| crystal | symmetry | functional | result |
|---|---|---|---|
| PtRh₃Ni₃ | R3̄ | DFT (r2SCAN) | Ni local moment 0.97 μB; Rh local moment 0.75 μB; Pt local moment 0.37 μB |
| Li3CrU2S6 | P-1 | DFT (r2SCAN) | Cr local moment 3.45 μB; U local moment 2.26 μB |
| NpTl₅Se₄ | C2/m | r²SCAN+rVV10 | Np local moment 3.70 μB |
| GaRuCoFe | F4̄3m | DFT (r2SCAN) | Fe local moment 3.06 μB; Co local moment 1.58 μB; Ru local moment 0.48 μB; Ga local moment -0.04 μB |
| Ti₃MnS₆ | P3̄1c | DFT (r2SCAN) | Mn local moment 4.07 μB; S local moment 0.03 μB |
| VPbBr₄ | C2/m | r²SCAN+U+rVV10 | V local moment 2.61 μB |
| NpIn₂Br₈ | C2/m | r²SCAN+rVV10 | Np local moment 2.96 μB |
| RuScBiO₆ | P3̄1c | DFT (r2SCAN) | Bi local moment -0.04 μB; Ru local moment 1.31 μB; O local moment 0.06 μB |
| FeNiPt2 | Pmmm | DFT (r2SCAN) | Fe local moment 3.38 μB; Ni local moment 0.94 μB; Pt local moment 0.40 μB |
| Pu₂PaNa₃Se₆ | C2/m | r²SCAN+rVV10 | Pa local moment 1.10 μB; Pu local moment 5.08 μB |
| La2TiAu3Ge4 | P-4m2 | DFT (r2SCAN) | La local moment 0.05 μB; Ti local moment 0.72 μB |
| ScCuCsBr₆ | P1 | r²SCAN+rVV10 | Cu local moment 0.49 μB |
| C₁₄H₁₄CuN₄O₆ | P1̄ | r²SCAN+rVV10 | Cu local moment 0.70 μB |
| CrAl₂O₅ | C2/c | r²SCAN+U | Cr local moment 1.76 μB |
| Ca₃Sr₂Sb₃ | P6₃/mcm | r²SCAN+rVV10 | Ca local moment 0.06 μB |
| CuPdNi | I4mm | DFT (r2SCAN) | Ni local moment 0.80 μB |
| RbCs₂P₂ | C2/c | r²SCAN+rVV10 | Cs local moment 0.03 μB; P local moment 0.15 μB |
| ZnCrSnS4 | Imma | DFT (r2SCAN) | Cr local moment 2.80 μB; Sn local moment -0.07 μB |
| MnK₃Rb₃Br₈ | R3̄m | r²SCAN+U+rVV10 | Mn local moment 4.61 μB |
| NiGeTaO₆ | P4₂nm | r²SCAN+U | Ni local moment 1.10 μB |
| PdYbO₃ | Cmcm | DFT (r2SCAN) | Yb local moment 0.76 μB; Pd local moment -0.43 μB |
| Sn₃Fe | Cmce | DFT (r2SCAN) | Fe local moment 2.48 μB |
| Al₃CuZr₂ | P6₃/mmc | DFT (r2SCAN) | Zr local moment 0.43 μB |
| NiCo₃Cr | P1̄ | DFT (r2SCAN) | Cr local moment -2.56 μB; Ni local moment 0.58 μB |